PBEsol run on Zn2STe (space group P-4m2) finished: reciprocal of the direction-averaged inverse hole effective mass = 0.228 m₀, Hill shear modulus = 27.72 GPa, Hill Young's modulus EH = 72.41 GPa, second-order elastic constant C11 = 108.8 GPa, second-order elastic constant C12 = 29.40 GPa
PBEsol run on tetragonal ordered NaMg0.75Zn0.25As (space group I-42m) (remark: doubtful) finished: reciprocal of the direction-averaged inverse hole effective mass = 0.216 m₀
PBE run on monoclinic Cu3Al2InO6 (space group C2/m) (remark: doubtful) finished: reciprocal of the direction-averaged inverse hole effective mass = 1.480 m₀
PBEsol run on wurtzite CdS (space group P63mc), at 1.5 GPa finished: reciprocal of the direction-averaged inverse hole effective mass = 0.322 m₀, Hill shear modulus = 16.13 GPa, Hill Young's modulus EH = 44.86 GPa, second-order elastic constant C11 = 91.03 GPa, second-order elastic constant C12 = 60.40 GPa [experiment: CdS (P63mc) at ambient pressure: hole mass 0.8 m_e (density-of-states), C11 85.6 GPa; CdS (hexagonal, P63mc) at ambient pressure: shear modulus 15 GPa (polycrystal, 293 K), Young's modulus 42 GPa (polycrystal, 293 K); CdS (wurtzite, P63mc) at ambient pressure: C12 58.1 GPa (300 K)]
PBE+D3(BJ) run on cubic ordered Cd0.25Zn0.75O (space group P-43m), at the lattice parameters of MgZn3O4 finished: reciprocal of the direction-averaged inverse hole effective mass = 0.327 m₀
PBEsol run on Na2Te (space group Fm-3m), at 6 GPa (remark: doubtful) finished: reciprocal of the direction-averaged inverse hole effective mass = 0.595 m₀
PBEsol run on trigonal Al3PAs2 (space group P3m1) finished: reciprocal of the direction-averaged inverse hole effective mass = 0.268 m₀, Hill shear modulus = 41.46 GPa, Hill Young's modulus EH = 105.4 GPa, second-order elastic constant C11 = 140.3 GPa, second-order elastic constant C12 = 49.51 GPa
PBE run on zinc oxide, under 8 GPa pressure finished: reciprocal of the direction-averaged inverse hole effective mass = 0.441 m₀ [experiment: ZnO (wurtzite, P63mc) at ambient pressure: hole mass 0.6 m_e (298 K)]